First-principles data

formula, symmetry, case, theory, calculated band gap Eg [eV], measured
Ni5CuP, P4/mmm, -, DFT (r2SCAN), 0.00, -
Co2Pd2SbAs, P4mm, -, vdW-DF-cx, 0.00, -
CdSnSTe, I-4m2, -, r2SCAN-L, 0.00, -
TiZr2C2, Immm, +2% biaxial strain in the (001) plane, DFT (PBEsol), 0.00, -
LaTaN2O, Fmmm, +1.5% biaxial strain in the (001) plane, PBE0, 2.18, "unstrained LaTaN2O (perovskite): optical gap 2.0 eV (powder, 298 K, diffuse reflectance onset)"
K2CdSnCl6, R3, on the lattice of K2CdSnBr6, hybrid DFT (HSE06), 3.54, -
CdLa2MnO6, R3, R3 order with 57% unlike pairs, DFT (r2SCAN), 2.61, -
InGa3Al2N6, R3, -2% biaxial strain in the (11-20) plane, HSE06@PBE, 3.34, -
SrTiNiAs2, F222, -, DFT (PBEsol), 0.00, -
VIn3O6, R3, no spin, hybrid DFT (HSE06), 0.00, -
GaBi4Se7, P-3m1, -, hybrid DFT (HSE06), 0.00, -
NbAuGa, P6_3/mmc, -, HISS, 0.00, -
LaGa2, P6/mmm, "+2% uniaxial strain along [1-100], other dimensions held", HISS, 0.00, "unstrained LaGa2 (P6/mmm): band gap 0 eV (a metal, no gap)"
Y2TaN3O, Immm, at 15 GPa, hybrid DFT (HSE06), 1.05, -
Si24H56BiI9N4, P-1, -, hybrid DFT (HSE06), 3.03, -
VS2, Fd-3m, -, LDA (VWN), 0.00, -
SrTiF6, Fm-3m, -, WC, 4.94, -
KNbSe2, P6_3/mmc, -, DFT (r2SCAN), 0.88, -
Sc2RePt3Si4, P-4m2, on the lattice of Y2RePt3Si4, hybrid DFT (HSE06), 0.00, -
NiCdF6, R-3, -, DFT (LDA), 1.33, -
MgSiAsP, C2, C2 order, evGW@r2SCAN, 1.86, -
W2CrTe4Se2, P3m1, spins ferromagnetic, DFT (LDA), 0.00, -
W2Co2NiRh, C2, +0.8% biaxial strain in the (001) plane, hybrid DFT (HSE06), 0.00, -
BeCd3S2Se2, R3m, -, GW (G0W0@r2SCAN), 2.05, -